Calculated properties

L10 CuPd | PBE (remark: doubtful: the cell and its end members may not have kept one structure) | enthalpy of mixing ΔH_mix with respect to pure Fm-3m palladium and Fm-3m copper -118.1 meV/atom